When Na2SiBr6 (Fm-3m) is calculated with optB86b-vdW, the magnetic moment per atom is 0.0 μ_B/atom.
We ran r2SCAN+rVV10 on FFeHO (No. 164) and found that its maximum local moment m_max is 3.63 μ_B, its magnetic polarization J is 1.12 T, its Fermi-level spin polarization magnitude is 100 % and its energetic preference for ferromagnetism over the lowest-lying alternative ordering is 21 meV per magnetic atom.